formula; symmetry; theory; transverse elastic wave velocity in the polycrystal [km/s]; elastic Debye temperature θ_D [K]
ordered Mg₀.₄Cd₀.₄Zn₀.₂Se; Imm2, no. 44; DFT-PBEsol; 1.900; 214.5
Sr3SSe2; Immm; DFT-PBEsol; 2.661; 287.1
LuMn₂O₆; P3̄1m, no. 162; DFT-r2SCAN; 3.499; 526.9
GaAlAsSb; Pmm2; DFT-r2SCAN; 2.869; 320.1
BaAs₂P; C2/m, no. 12; DFT-r2SCAN; 2.186; 240.8
Sc₃Tl₂InTe₆; C2/m, no. 12; DFT-HSE06; 1.869; 195.3
K₂YBiSeS₃; Pm, no. 6; DFT-PBEsol; 2.443; 270.4
ordered Ba₀.₅Sr₀.₅Ca₂P₂; C2/m, no. 12; DFT-PBEsol; 2.821; 305.0